Within SevenNet-l3i5 (machine-learned potential), HfNb2C3 (space group P-3m1) is found to have a bulk modulus B of 271 GPa.
Ga2Al4P3As3 (space group P-4m2) was studied in GGA-PBEsol, where its bulk modulus B equals 79 GPa.
SrHfNb2O8 (space group C2/m) was studied in HSE12s+SOC, where its bulk modulus B equals 55 GPa.
Within PET-OMAD-S (machine-learned potential), Cd4SSeTe2 (space group Amm2) is found to have a bulk modulus B of 47 GPa.
Zn2ZrTi (space group P4mm) was studied in GGA-PBEsol, where its bulk modulus B equals 107 GPa.
Zr2TiHfO8 (space group Imm2) was studied in GGA-PBEsol, where its bulk modulus B equals 217 GPa.
W4Nb7Mo (space group I4/mmm) was studied in GGA-PBEsol, where its bulk modulus B equals 235 GPa.
Within GGA-PBEsol, Rh8CuAu (space group P4/m) is found to have a bulk modulus B of 265 GPa.
KLaO2 (space group P6_3/mmc) was studied in optPBE-vdW, where its bulk modulus B equals 67 GPa.
Within PET-OMAD-S (machine-learned potential), Al3GaO6 (space group Cm) is found to have a bulk modulus B of 179 GPa.
SrNiMn2 (space group R3m) was studied in PET-OMat-S (machine-learned potential) (remark: not the ground state), where its bulk modulus B equals 38 GPa.
Within GGA-PBEsol, Ni2CuSn (space group P6_3/mmc) is found to have a bulk modulus B of 152 GPa.
BeZnGe2Sb4 (space group I-4) was studied in SevenNet-l3i5 (machine-learned potential), where its bulk modulus B equals 39 GPa.
Within r²SCAN, Pt2AgGa (space group P4/mmm) is found to have a bulk modulus B of 177 GPa.
Within GGA-PBEsol, RbNa4CuO2Se (space group P4/mmm) is found to have a bulk modulus B of 34 GPa.
AgCuSi (space group P-6m2) was studied in GGA-PBEsol, where its bulk modulus B equals 126 GPa.